GeGaSbSe (space group P3m1), sheet, 1 layer by MS1 (remark: doubtful: it includes the strain energy of another functional's geometry) -> E_f -0.20 eV atom⁻¹
tetragonal Sr3CaZn2 (space group P4/mmm, no. 123) by HSE -> DOS within ~0.2 eV of E_F 0.716 states/eV per atom
MgBi2F12 (space group P-1), O substituting for F (site 4 of 6), 1 in 24 by vdW-DF (remark: doubtful: it includes the strain energy of another functional's geometry) -> ΔE_sub 3.20 eV
Ba2CuSi2O7 (space group C2/c), neutral Ar interstitial, 24-atom cell by HSE -> calculated electronic gap between occupied and empty levels 3.508 eV, total spin magnetic moment of the cell 2 Bohr magnetons, maximum atom-resolved spin moment 0.756 Bohr magnetons
monoclinic VHf2NbC4(010) surface (space group C2/m, no. 12), 7.9-Å-thick slab by r²SCAN (remark: doubtful: it includes the strain energy of another functional's geometry) -> specific surface energy 3.31 J/m^2
SrCaRhGa (space group R3m), (11-20) surface, 8.5 Å film by HSE (remark: doubtful: it includes the strain energy of another functional's geometry) -> specific surface energy 0.69 J/m^2
V2MoO6 (space group P42/mnm), (100) surface, 9.3 Å film by r²SCAN -> workfunction 5.87 eV
Cu2CrSe4, Bi substituting for Cu in a sheet, 1 in 8 by DFT-LDA -> workfunction 5.09 eV